Crystal & Symmetry & System & Theory & Result \\
\hline
trigonal InGaAlP3 & No. 156 & Sn on the In site, 1 out of 4 & DFT-PBEsol & cell parameter a 3.965 angstrom; c-axis lattice parameter 9.696 angstrom; mean distance between the dopant and its 4 nearest neighbours 2.524 angstrom; relative change in mean atomic volume 0.417 % \\
tetragonal LuScO2Br2 & No. 99 & - & PBE+D3(BJ) & cell parameter a 3.669 angstrom; c-axis lattice parameter 8.273 angstrom; density ρ 6.140 g/cc; mean distance to the closest neighbouring atom 2.431 angstrom; mean spacing of neighbouring layers 8.273 angstrom \\